trigonal In3AlAsSb3 [P3m1, no. 156] (in the unit cell of Ga3AlAsSb3) was studied in HSE12s, where its computed bandgap equals 0.39 eV.
trigonal Zr2PtS2Se4 [P3m1, no. 156] was studied in rVV10 (remark: doubtful: the gap is so narrow that the bands may be crossed or inverted), where its computed bandgap equals 0.11 eV.
tetragonal BeGaAlSe4 [I-4, no. 82] (-1.6% biaxial strain parallel to (001)) was studied in B3LYP+SOC, where its computed bandgap equals 2.90 eV.
Within rMS-RPBEl, trigonal HfSeTe [P3m1, no. 156] (under 1.5 GPa) is found to have a computed bandgap of 0.00 eV.
MgCd2SSe2 [Cmc21] was studied in PBEsol, where its computed bandgap equals 1.37 eV.
Gd2Ru3Pt [R-3m] was studied in HSE06, where its computed bandgap equals 0.00 eV.
Within HSE06, tetragonal HfNi2Si2 [I4/mmm, no. 139] (under 5 GPa) is found to have a computed bandgap of 0.00 eV.
Be2SSe [P-4m2] (-1.6% uniaxial strain along [110]) was studied in GLLB-SC, where its computed bandgap equals 3.97 eV.